Compound & Symmetry & Theory & Formation energy per atom [eV/atom] \\
\hline
C10H18N4O6 & P-1, triclinic & r2SCAN+rVV10 & -0.5 \\
Ra2CdReO6 & Fm-3m, cubic & r2SCAN & -2.3 \\
Pb2LaUS6 & R3, rhombohedral & r2SCAN+rVV10 & -1.4 \\
Co4InSb12 & Im-3 & r2SCAN & -0.1 \\
LaPdAlN & P4/nmm, tetragonal & r2SCAN & -1.2 \\
NpSi & Cmcm, orthorhombic & r2SCAN & -0.6 \\
MgZr4Co2In4 & P2/m, monoclinic & r2SCAN & -0.3 \\
YCoSi & Pnma & r2SCAN & -0.7 \\
C22H20N4O6 & P-1, triclinic & r2SCAN+rVV10 & -0.2 \\
KCaSbS4 & P2_1/m, monoclinic & r2SCAN+rVV10 & -1.2 \\
NaNiUS3 & Cmcm, orthorhombic & r2SCAN & -1.4 \\
K2CdPdO4 & P2/m, monoclinic & r2SCAN & -1.1 \\